Computed values

Q: What does MACE-MPA-0 (machine-learned potential) give for the (100) surface of ordered CdS₀.₅Se₀.₅ [#31] (6.3 Å film)?
A: The surface energy is 0.32 J/m2.

Task: estimate the PBE result for Hg substituting for Al in AlGaH6 [Imma] (1 in 4).
Answer: unit-cell edge length a 6.673 Å, cell parameter along the b axis 6.648 Å, cell length c 9.453 Å, ⟨d⟩ from the doped site to its 6 NNs 1.893 Å and ΔV/V (per-atom volumes) 5.921 %

Q: What does WC give for Ba₂Sr₂Mg₂P₃Cl₃ [#8] (remark: doubtful: it includes the strain energy of another functional's geometry)?
A: The formation energy is -1.38 eV atom⁻¹.

Q: What does r2SCAN give for Hf5CN4 [I4/m] (remark: doubtful: it includes the strain energy of another functional's geometry)?
A: The formation energy is -1.87 eV atom⁻¹.

Q: What does PBEsol give for TaNbO5 [C2/m]?
A: The average volume per atom is 13.8 A^3/atom.

Task: estimate the PBEsol result for ordered Nb₂Si₀.₅GeSn₁.₅ [#44].
Answer: formation energy 0.02 eV atom⁻¹

Task: estimate the HSE03 result for a (0001) film of Li3Bi (about 8 Å thick).
Answer: E_vac − E_CBM 2.02 eV

Task: estimate the PET-MAD-S 1.6 (machine-learned potential) result for the (101) surface of Cu₂TlSe₂ [#139] (7.3 Å film).
Answer: surface energy 0.40 J/m2